Computed values

At the G₀W₀@r2SCAN + r2SCAN relaxation energies level, Ru<sub>Al</sub> in normal spinel Al<sub>2</sub>MgO<sub>4</sub> (remark: less sure for a partly filled d or f shell; the host's gap may be too narrow; not converged with the cell's size; not checked against measurements) shows a (-/0) defect level above the top of the valence band of 5.43 eV. According to DD-PBE0 on r2SCAN geometries, a single W interstitial in a-C:H with 36% H content (mean over cells' lowest sites) (remark: not checked against measurements; the glass is a bond-switching model; an electronic state is unsure) has a (0/+) defect level above the top of the valence band of 0.91 eV. According to r2SCAN+rVV10 on r2SCAN geometries, an extra W atom in hydrogenated amorphous silicon carbonitride (SiCN:H) with 39% H (charge +2, Fermi level at mid-gap, mean over cells' lowest sites) (remark: not checked against measurements; the glass is a bond-switching model; the glass settled further in some cells) has a solution energy relative to bulk W of 5.91 eV and an incorporation energy relative to an isolated W atom of -2.44 eV. At the r2SCAN+rVV10 level, a shorted capacitor of wurtzite AlN (0001) between Ru(0001) electrodes (8 cation planes thick, hcp Ru strained to fit the film, abrupt single-domain model, with 1/3 N added for each outermost cation at its top interface, polarized away from the top interface) (remark: not checked against measurements) shows a zero-field surface-normal polarization of the local structure at mid-thickness (layered hexagonal P6₃/mmc phase taken as P = 0) of 136.9 μC/cm2, an electric displacement D at the film center of 138.6 μC/cm2, a perpendicular strain ε<sub>⊥</sub> at the centre of the film, measured from bulk with the same in-plane lattice of 0.1 % and an avg. out-of-plane polar cation–anion offset (bulk) of 0.59 Å. At the ωB97M-V//ωB97X-D3(BJ) level, the gas-phase EI fragmentation pathway Fe(CO)<sub>4</sub>(N<sub>2</sub>) + e⁻ → [Fe(CO)<sub>4</sub>]⁺ + N<sub>2</sub> + 2e⁻ (remark: far from the other functionals; the double hybrid and the other functionals disagree; a ground state's spin is unsure) shows a thermodynamic energy threshold E<sub>thr</sub> at 0 K of 7.32 eV. According to RPBE ΔSCF on r2SCAN+rVV10 geometries, an I atom (bonded to Si) of intact adsorbed SiI4 on clean (010)-oriented NiSi surface (Pnma convention, b shorter than a and c) (coverage 0.89 per nm²) (remark: its lab check passed, but had no case like this; the thin slab distorts; the surface is metastable, as it has a lower form; partly dissociated, with a bond stretched by over 18%; at best metastable, as a reacted form is lower; a charge-transfer final state, so the main line may lie higher) has an I 3d5/2 BE (vs. E<sub>F</sub>, one-point calibration to experiment) of 619.72 eV. According to rev-vdW-DF2, the band of the Si-O stretch of OH bonded to Si (mixed with the motion of the slab's own bonds; the higher in wavenumber of 2 such; one mode per cell) at the reacting site before the step O-MoCl4* + H2O → O-MoCl3(OH)* + HCl (earlier: MoCl5 binds at O-H and loses Cl as HCl) on α-cristobalite SiO2(101) with 4.9 single silanols per nm² (1.6 nm² cell) has a mean bond length ⟨r⟩ of the stretching bonds of 1.636 Å. At the transition-state theory on HSE06-D3(BJ)//r2SCAN+rVV10 with a ωB97M-V cluster correction level, the etch step (*Ge)2(*SiH)Ge• + CF4(g) → (*Ge)2(*SiH)GeF + CF3(g) (the dangling bond taking F from CF4) on (2×1)-reconstructed Si<sub>0.5</sub>Ge<sub>0.5</sub>(100) surface with each dimer atom terminated by one hydrogen atom (1.22 nm² cell) (remark: r2SCAN+rVV10 missed its lab check on barriers; one random arrangement of the alloy; semilocal DFT tends to lower or remove radicals' barriers) shows a log10 of the forward rate per vacant site (s⁻¹) from the gas at a reactant partial pressure of 1 Torr and 25 °C of -27.4, a log10 of the forward rate per vacant site (s⁻¹) from the gas at a reactant partial pressure of 1 Torr and 250 °C of -14.1, a log10 of the forward rate per vacant site (s⁻¹) from the gas at a reactant partial pressure of 1 Torr and 600 °C of -6.7, a base-10 logarithm of the first-order rate constant in s⁻¹ for reaction of the adsorbed reactant at 25 °C of -19.4 and a base-10 logarithm of the first-order rate constant in s⁻¹ for reaction of the adsorbed reactant at 250 °C of -5.4. At the r2SCAN-D4//ωB97X-D3(BJ) level, the gas-phase ligand exchange MoO2Br2 + Ga(CH3)3 → MoO2(CH3)Br + Ga(CH3)2Br (remark: not checked against measurements) shows an activation enthalpy at 298 K relative to the separated reactants on the singlet surface of -8.0 kJ mol⁻¹. At the DD-RSH-CAM level, Se<sub>S</sub> in cubic ZnS shows an only stable charge state q of 0.00 e. According to r²SCAN, NbOI<sub>2</sub>-type TaOClBr monolayer, Cl/Br bridge-ordered, metals dimerized across Cl (relaxed from a polar start) (remark: not checked against measurements; it has no polar well; another form is lower than the polar one) has an E<sub>VBM</sub> − E<sub>vac</sub> (top side) of -5.909 eV and a CBM vs. vacuum (top surface) of -4.731 eV. At the harmonic transition-state theory on rev-vdW-DF2 level, the breakup of surface-bound (CH3)2NNH2 into adsorbed N(CH3)2 and NH2 fragments on the (0001) face of ruthenium already carrying 2.9 CH2CHCH2 per square nanometer (1.02 nm² cell) (remark: this method missed its lab check on clean surfaces' barriers; any barrier to entering the layer is left out; may be too fast, as any rise to the separated fragments isn't counted) shows a log10 of the probability of reaction per impinging gas molecule at 300 °C, provided the layer does not block it of -0.1. At the HSE06 on r2SCAN+rVV10 geometries level, zinc-doped ZrO<sub>2</sub>, monoclinic P21/c polymorph, 3.12% cation-site substitution, 1.56% of O sites vacant as compensation (clamped to the polar phase's (001) plane at +2% biaxial strain, in its own lowest orientation, one quasi-random Zr31ZnO63 cell) (remark: not checked against measurements) shows a ΔE<sub>HOMO</sub> relative to the polar Pca2_1 film, aligned at the anions of -0.04 eV and a CBM position referenced to the CBM of the polar Pca21 film, using anion alignment of 0.23 eV. According to rev-vdW-DF2 on r2SCAN+rVV10 geometries, the reaction Sn-O + NH3 → Sn-NH2 + H-O of one molecule with one Sn-O bond in vitreous SnO<sub>2</sub> (at one 2.04 Å bond picked for a low product, with the attacked Sn bonded to 6 O, and the leaving O to 2 Sn at an angle of 141° to the bond) (remark: not checked against measurements; a learned potential made the glass; other bonds change too; the search is unsure in glasses with a metal) has an initial-state energy (molecule next to the bond) referenced to the free gas and the bare glass of 0.54 eV. At the r²SCAN level, the (Be<sub>In</sub>–P<sub>In</sub>) defect complex in InP (charge +1, Cs symmetry, atom: the defect's P, with 4 P as neighbours) (remark: further local modes may be missing; the cell may be too small) shows an on-site force constant along the stiffest axis (all other atoms fixed) of 11.6 eV/Å², a second-largest eigenvalue of the single-atom Hessian (all other atoms frozen) of 11.2 eV/Å² and a self-force constant along the softest principal axis with the rest of the lattice frozen of 11.0 eV/Å². According to r2SCAN+rVV10, a loss peak (mostly the O-H stretch of hydrogen-bonded OH bonded to Si) in the infrared difference spectrum (after less before, reacting groups only, field normal to the surface, 20 cm-1 line width) of the step O-H* + SiMe3(NMe2) → O-SiMe3* + HNMe2 on β-Si3N4(0001) with 6.0 OH and 6.0 NH per nm² (1.5 nm² cell) (remark: such values missed their lab check in r2SCAN+rVV10; the product may have lower forms) has a harmonic frequency of 3607 1/cm.